WVN2 (space group P4/mmm), at 2.5 GPa | LDA | volume 9.2 Å³/atom